Within scalar-relativistic r²SCAN, an isolated pair of neutral Re and Tl atoms (lowest electronic state found, classical scattering by the repulsive part of the potential, by centre-of-mass energy) (remark: not checked against measurements) is found to have a momentum-transfer cross section (at 100 eV) of 5.95 Å², a momentum-transfer cross section (at 300 eV) of 3.88 Å², a momentum-transfer cross section (at 1000 eV) of 2.29 Å² and a momentum-transfer cross section (at 3000 eV) of 1.34 Å².